Simulation summary

LC-ωPBE-D3(BJ)/SMD//B3LYP-D4 predicts that the B(NH$_{2}$)$_{2}$–NHB(NH$_{2}$)$_{2}$ cluster model of boron nitride with its B–N bond cleaved by HF in aqueous solution (microsolvated by 3 extra waters, 1 mol/L etchant, associative route) (remark: this method missed its lab check) has a ΔG of the product complex vs. separated reactants (25 °C) of -48.5 kJ mol⁻¹.

r2SCAN+rVV10 predicts that the reaction H(g) → H(surface) on initially bare NbN(100), after adsorbing 7.7 H per nm² (0.78 nm² cell) (remark: not checked against measurements; a rebuilt layer, which a real surface needn't reach) has a mean differential reaction energy over the range from zero to this coverage of -2.43 eV.

HISS predicts that interstitial O near the interface of Al2SiO5 on GaN(0001) (1.3 Å into the amorphous Al2SiO5 from interface 2, the N face, (000-1), of GaN against Al2SiO5, bonded to 2 Al + 1 Si at charge +2, bonded to 3 Al at charge -2) (remark: one site in one model; shallow levels aren't counted; includes a wider rearrangement of the stack; the defect moves or rebonds away from this site; its depth differs with its charge) has a most stable defect charge state with the Fermi energy at the valence-band maximum of GaN of 1 e and a q(E$_{F}$ = E$_{CBM}$), GaN of -2 e.

DFT (PBEsol) gives the band of the twist of CH2 bonded to C and N (mixed with the rock of CH3 bonded to C; the lower in wavenumber of 2 such; one mode per cell) at the reacting site before the step O-H* + (O)2Hf(NEtMe)2* → (O)3Hf(NEtMe)* + HNEtMe (earlier: Hf(NEtMe)4 binds at O-H and loses NEtMe as HNEtMe, then the grafted group loses NEtMe as HNEtMe to another O-H) on amorphous SiO2 with 4.1 OH per nm² (1.5 nm² cell) (remark: not checked against measurements; one small patch, and a learned potential made the glass; rough, from few k-points) an infrared band strength per cell, summed over the two in-plane axes of 0.7 km/mol.

r2SCAN on HSE06 geometries gives the tantalum-lanthanum pair ($\mathrm{Ta_{Hf}}$–$\mathrm{La_{Hf}}$) in HfO$_{2}$ (hafnium(IV) oxide) [Pca2$_{1}$] (charge -3, spin 1/2, about C1 symmetry, nucleus: O with 1 Ta at 2.00 Å, 1 Hf at 2.04 Å and 1 La at 2.45 Å, 2.0 Å from the atom with the most spin) (remark: the electron may be partly the host's own; in a test radical the isotropic part was over 25% off the all-electron value) an isotropic hyperfine interaction with the oxygen-17 nucleus of -7.08 MHz and a ¹⁷O dipolar hyperfine coupling T (A∥ = a$_{iso}$ + 2T) of -6.40 MHz.

r2SCAN+rVV10 predicts that antipolar orthorhombic (Pbca) Hf0.5Zr0.5O2 with Si on 3.12% of the cation sites and Ce on 3.12% of the cation sites (stress-free, one quasi-random Hf15Zr15SiCeO64 cell) has an effective coordination number of Si of 4.7, an average bond length l$_{av}$ of Si of 1.767 Å, an effective coordination number of Hf of 6.8, an average bond length l$_{av}$ of Hf of 2.134 Å, an effective coordination number of Zr of 6.8 and an average bond length l$_{av}$ of Zr of 2.147 Å.

HSE06 hybrid DFT gives a-Ga-Zn-O (Ga:Zn = 2:1) containing an O_i defect (at a site where it rests at charge 0 as a peroxide ion, with O bonded to Ga at 1.95 Å, Zn at 2.03 Å, Ga at 2.03 Å, and O bonded to Ga at 1.99 Å, Zn at 2.22 Å, Fermi level at the conduction band minimum, against ½O2) (remark: a learned potential made the glass; not checked against measurements, and a related check on crystals missed; one site in one model; includes a lasting rearrangement of the glass) an E$_{form}$, charge state -2 of -2.07 eV.

r2SCAN meta-GGA predicts that an additional B atom in a-Ta$_{2}$N (mean across simulation boxes, uncorrected for zero-point motion) (remark: not checked against measurements; a most stable site has a host atom moved to another place, and a lower one may have been missed; an unconverged hop may be higher; a site's energy may be too low, if the glass itself settled; for H in metallic glasses such barriers are mostly above the measured ones; a learned potential made the glass) has a diffusion energy barrier of 3.36 eV.